Computed values

With MACE-MPA-0 (machine-learned potential), we obtain for β-WB (Cmcm, No. 63) (uniaxial ε_[001] = +1.5%, ε⊥ = 0) a strain energy of 4.562 meV per atom and an axial stress under uniaxial loading (tensile positive) of 9.148 GPa. With PET-OMat-S (machine-learned potential), we obtain for CdHg2Zn3O6 (Cm) (-3% biaxial strain in the (100) plane) a strain energy of 8.801 meV per atom and a direction-averaged in-plane stress σip (positive for tension) of -3.128 GPa. With PBE, we obtain for ordered Sn₀.₂Ge₀.₁Si₀.₇ (Cm, No. 8) ((010) biaxial strain, ε = +1%) a strain energy of 2.277 meV per atom and a direction-averaged in-plane stress σip (positive for tension) of 1.584 GPa. With SevenNet-l3i5 (machine-learned potential), we obtain for Fe₄O₃F₅ (Amm2, No. 38) (uniaxial strain ∥ [010]: -1.5%) a strain energy of 1.098 meV per atom and an axial stress under uniaxial loading (tensile positive) of -2.010 GPa. Calculations on AuAg₃ (Cmmm, No. 65) (uniaxial strain ∥ [001]: -1.5%) with PET-OMat-S (machine-learned potential) yield a strain energy of 0.749 meV per atom and an axial stress under uniaxial loading (tensile positive) of -0.918 GPa. Calculations on BaFe₂S₄ (I4/m, No. 87) (uniaxial ε_[001] = -1.5%, ε⊥ = 0) with LDA yield a strain energy of 3.036 meV per atom and an axial stress under uniaxial loading (tensile positive) of -3.259 GPa. With SevenNet-0 (machine-learned potential), we obtain for ordered AlAs₀.₅Sb₀.₅ (R3m, No. 160) (uniaxial strain ∥ [11-20]: +3%) a strain energy of 3.999 meV per atom and an axial stress under uniaxial loading (tensile positive) of 1.592 GPa. With PET-OMat-S (machine-learned potential), we obtain for Hf₂CN (C2/m, No. 12) (uniaxial strain ∥ [100]: -3%) a strain energy of 13.28 meV per atom and an axial stress under uniaxial loading (tensile positive) of -11.78 GPa. With LDA, we obtain for 2H-SnS₂ (P-3m1, No. 164) ((0001) biaxial strain, ε = -1%) a strain energy of 2.189 meV per atom and a direction-averaged in-plane stress σip (positive for tension) of -1.589 GPa. With rVV10, we obtain for TlInAsBr (Fmmm) (-2% biaxial strain in the (100) plane) (remark: doubtful: it includes the strain energy of another functional's geometry) a strain energy of 13.28 meV per atom. Calculations on Ruddlesden-Popper Ba₂SnO₄ ((110) biaxial strain, ε = -3%) with rigid-ion Morse (force field) yield a strain energy of 21.68 meV per atom and a direction-averaged in-plane stress σip (positive for tension) of -7.484 GPa. With PBE+D3(BJ), we obtain for a sheet of BiSb3Se3Te3 (+3% uniaxial strain in its plane, at right angles to a shortest lattice vector, other dimensions held) a strain energy of 5.253 meV per atom and an in-plane uniaxial stress (+ tensile, − compressive) of 1.778 N/m.